Compound	Space group	System	Method	Remark	Result	measured
orthorhombic Co1 Ni3 Si8	Cmmm	Si_i× defect, 24-atom cell	GGA-PBEsol	-	mean density of states in a window of roughly ±0.4 eV centred on EF 0.291 states/eV per atom	-
hexagonal zirconium(III) nitride	P63/mmc	(10-10) surface plane, 5.5 Å film	DFT-LDA	-	average distance from each atom to its closest neighbor 2.176 Å; film thickness (nucleus to nucleus) 4.030 Å; shortest interatomic distance 2.158 Å	-
trigonal Ga3 In1 Se3 Te1	P3m1	P_Se defect (site 2 of 3), 1 in 12	PBE+D3(BJ)	-	substitution energy 1.68 eV	-
AgTaO3	R-3c	(11-20) surface, 5.5 Å film	GGA-PBEsol	-	IP 5.64 eV	-
monoclinic Rh2 Ru5	C2/m	(100) surface plane, 13.2 Å film	GGA-PBEsol	-	E_vac − EF 4.82 eV	-
cubic Mg1 Ti1	Pm-3m	(110) surface plane, 14.1 Å film	GGA-PBEsol	-	surface energy σ 1.17 J/m^2	-
tetragonal hafnium titanate	I-4m2	-	GGA-PBE	-	calculated band gap 2.22 eV	HfTiO4 (orthorhombic, Pbcn): optical gap = 3.42 eV (film, annealed, indirect allowed transition, XPS Hf:Ti 0.38:0.62, optical absorption)
bcc Fe	Im-3m	(111) surface, 5.6 Å film	GGA-PBEsol	-	E_vac − EF 4.11 eV	work function = 4.81 eV (bcc, single crystal, (111) face, photoemission)
trigonal Al1 Co1 Cu1	P3m1	-	EAM (force field)	doubtful: it relaxed to a cell whose proportions differ from the given one's by over 8%	softest optical mode frequency at q = 0 (negative if unstable) 88.87 1/cm	-
orthorhombic Hf1 O8 Si2 Sn1	Fmm2	-	SevenNet-0 (machine-learned potential)	-	enthalpy of formation -2.55 eV atom⁻¹	-
tetragonal Bi1 Cu1 O1 Te1	P4/nmm	(100) surface plane, 8.0 Å film	r²SCAN	-	surface energy σ 0.33 J/m^2	-
defect chalcopyrite CdIn2Se4	I-4	-	MACE-MPA-0+D3(BJ) (machine-learned potential)	-	enthalpy of formation -0.57 eV atom⁻¹	-
Sn2SiGeO8	I-4	-	SevenNet-0+D3(BJ) (machine-learned potential)	-	isotropic shear modulus μ (Hill approximation) 52.51 GPa; Hill Young's modulus EH 144.4 GPa; highest Γ-point phonon frequency of the simulation cell 822.5 1/cm; alloy formation enthalpy from the I41/a parent compounds SnGeO4 and SnSiO4 5.420 meV per atom	-
tetragonal tungsten monoboride	-	(110) surface plane, 5.6 Å film	GGA-PBE	-	average distance from each atom to its closest neighbor 2.073 Å; film thickness (nucleus to nucleus) 4.490 Å; shortest interatomic distance 1.821 Å	-
rhombohedral moly disulfide	-	free-standing 2D crystal, 3 layers	rVV10	doubtful	EA 4.52 eV	MoS2 (P63/mmc): electron affinity = 4 eV
TiNbRu2	Fm-3m	(110) surface, 8.7 Å film	GGA-PBEsol	-	calculated band gap 0.00 eV	-
monoclinic Ga2 In1 N6 Sc3	Cm	V_Ga× defect (site 2 of 2), 24-atom cell, from the pure elements	MACE-MPA-0 (machine-learned potential)	-	defect formation enthalpy ΔHf 3.58 eV	-
cubic iron monoxide	Fm-3m	-	revTPSS	-	net magnetic moment μ 2.00 μB per atom	-
hexagonal Ag2 Cd1	P63/mmc	-	GGA-PBE	-	mean density of states in a window of roughly ±0.4 eV centred on EF 0.331 states/eV per atom	-
Sn2SiGe	Imm2	(110) surface, 12.4 Å film, hydrogen-capped	WC	-	IP 4.54 eV	-
tetragonal As1 Cu1 Si1 Zr1	P4/nmm	(100) surface plane, 5.5 Å film	GGA-PBEsol	-	surface energy σ 1.92 J/m^2	-
hexagonal Mo1 Nb1 Se2 Te2	P-6m2	Sb_Nb defect, 1 in 4	r2SCAN+rVV10	doubtful	mean density of states in a window of roughly ±0.4 eV centred on EF 0.297 states/eV per atom	-
tetragonal scheelite bismuth vanadium tetraoxide	I41/a	(001) surface plane, 11.6 Å film	r²SCAN	doubtful	shortest interatomic distance 1.664 Å	-
beta-zirconium chloronitride	-	Cl_i× defect, 24-atom cell	DFT-LDA	-	calculated energy of the lowest unoccupied state relative to the highest occupied state 0.000 eV	-